{"compound": "Ag2Mg4Pd", "space_group": "R-3m, rhombohedral", "system": "neutral Mg(Pd), simulation box of 28 atoms", "method": "DFT-PBEsol", "electronic DOS in a window of about ±0.4 eV centered on the Fermi energy [states/eV per atom]": 0.322}
{"compound": "Cu2GaInSe4", "space_group": "I-42m, tetragonal", "system": "Cd(Ga), 1/4 substitution", "method": "PET-OMat-S (machine-learned potential)", "ΔE_sub [eV]": 0.35}
{"compound": "ZrTaSn2Se8", "space_group": "P2/m", "method": "r2SCAN+D3(BJ)", "lattice parameter a [angstrom]": 9.092, "b lattice parameter [angstrom]": 3.720, "c-axis lattice parameter [angstrom]": 9.148, "calculated density [g/cc]": 6.147, "mean NN distance [angstrom]": 2.645, "∠(a, c) of the conventional cell [°]": 94.82}
{"compound": "MnZr4", "space_group": "I4/m, tetragonal", "method": "MACE-MPA-0 (machine-learned potential)", "mean atomic volume [Å³ per atom]": 20.5}
{"compound": "Al3As3In2NSb", "space_group": "Cm, monoclinic", "method": "PET-OMAD-S (machine-learned potential)", "formation enthalpy [eV per atom]": -0.25}
{"compound": "CuGe2La2Pd", "space_group": "P-6m2, hexagonal", "system": "neutral Pd(i), simulation box of 24 atoms", "method": "SG4", "electronic DOS in a window of about ±0.4 eV centered on the Fermi energy [states/eV per atom]": 0.588}
{"compound": "ClH2Y", "space_group": "P6/mmm, hexagonal", "system": "(11-20) facet, film 3.8 angstroms in thickness", "method": "DFT (r2SCAN)", "electron affinity [eV]": 3.08}
{"compound": "InGa3P3As", "space_group": "R3m", "system": "Se substituting for As, 1 in 4", "method": "r2SCAN+rVV10", "calculated largest eigenvalue gap in the neighborhood of the Fermi level [eV]": 1.074, "calculated gap between the highest occupied and lowest unoccupied levels [eV]": 0.000}
{"compound": "In3AlP3As", "space_group": "Cm", "system": "neutral In-on-Al antisite (next to 3 As and 1 P), 32-atom cell", "method": "HSE12", "calculated largest eigenvalue gap in the neighborhood of the Fermi level [eV]": 1.874, "calculated gap between the highest occupied and lowest unoccupied levels [eV]": 1.874}
{"compound": "Al4As7GaIn2", "space_group": "R3m, rhombohedral", "system": "neutral V(In) (site 1 of 2), vs. pure elements, 42 atoms/cell", "method": "DFT-PBEsol", "remark": "doubtful: it relaxed to a cell whose proportions differ from the given one's by over 8%", "defect formation enthalpy ΔHf [eV]": 2.78}
{"compound": "Hf3IrRu2", "space_group": "P4/mmm, tetragonal", "method": "hybrid DFT (HSE06)", "remark": "doubtful: it includes the strain energy of another functional's geometry", "formation enthalpy [eV per atom]": -0.99}
{"compound": "CsRbCd2P2", "space_group": "P-3m1", "system": "Sb substituting for P, 1 in 8", "method": "hybrid DFT (HSE06)", "calculated largest eigenvalue gap in the neighborhood of the Fermi level [eV]": 0.740, "calculated gap between the highest occupied and lowest unoccupied levels [eV]": 0.740}